Calculated properties

Compound & Symmetry & Functional & Result \\
\hline
InTiS$_{2}$ & P6$_{3}$/mmc & r2SCAN meta-GGA & root-mean-square Fermi velocity 4.82 10⁵ m/s; plasma frequency along a 4.83 eV; plasma frequency along b 4.83 eV; plasma frequency along c 1.78 eV \\
Mg$_{14}$Ti$_{7}$O$_{12}$N$_{9}$ & P-3m1 & GGA-PBEsol & density 4.18 g/cm³; energy above competing phases 5 meV/atom; states at Fermi level 0.14 per eV per atom \\
CsPt$_{2}$As$_{3}$ & R-3m & r2SCAN meta-GGA & volume 31 Å³ per atom \\
V$_{4}$PtAu$_{5}$N$_{2}$ & P-6m2 & r2SCAN meta-GGA & shear modulus 53 GPa; Young's modulus 144 GPa \\